First-principles data

| Formula | Symmetry | System | Theory | Remark | E_vac − EF [eV] | experiment |
|---|---|---|---|---|---|---|
| (100) tetragonal NbP surface | I41md | 8.4 Å thick film | optB88-vdW | - | 4.9 | - |
| PbSiCTe | - | neutral antisite Te on the Pb sublattice (Te_Pb) in a sheet, 36 atoms per supercell | SCAN | doubtful | 3.4 | - |
| tetragonal SnCuO2 | P4mm | nanosheet, number of layers: 4 | PBE+D3(BJ) | doubtful | 5.2 | - |
| (010) monoclinic SnSi3CGe3 surface | Cm | 9.6 Å thick film | DFT-PBE | - | 4.7 | - |
| (111) cubic K2WCl6 surface | Fm-3m | 5.8 Å thick film | DFT-PBE | - | 4.1 | - |
| (110) B2 CoAl surface | - | 10.0 Å thick film | DFT-r2SCAN | - | 4.9 | - |
| (111) cubic Ni surface | Fm-3m | 10.0 Å thick film | DFT-r2SCAN | - | 4.9 | work function 5.3 eV ((111) face) |
| Pt3Au2Cu | - | film with its surfaces parallel to the (100) planes, around 9 Å in thickness, indices relative to the ordered structure's axes, outermost Au exchanged for In | DFT-r2SCAN | - | 4.6 | - |